Simulation summary

Q: What does DFT-PBEsol give for Ge1 Si1 Sn1 (C2/m, no. 12) ((100) in-plane biaxial strain of -2.4%)?
A: The volume per atom is 24.4 Å^3/atom.

Q: What does DFT-r2SCAN give for ordered ZnS0.25Te0.75 (I-42m, no. 121)?
A: The volume per atom is 26.1 Å^3/atom.

Q: What does PET-OMat-S (machine-learned potential) give for Pd8 Zr1 (I4/mmm, no. 139)?
A: The elastic tensor component C44 is 80.08 GPa, the highest Gamma-point phonon wavenumber of the calculated cell is 190.2 1/cm, the Poisson's ratio from the Hill-averaged bulk and shear moduli is 0.346, the polycrystalline longitudinal sound velocity is 4.612 km/s, the polycrystalline transverse sound velocity is 2.236 km/s and the ΘD (elastic) is 298.2 K.

Q: What does rSCAN give for Mo1 Si6 Ti2 (C222, no. 21) (remark: doubtful: it includes the strain energy of another functional's geometry)?
A: The enthalpy of formation is -0.51 eV atom⁻¹.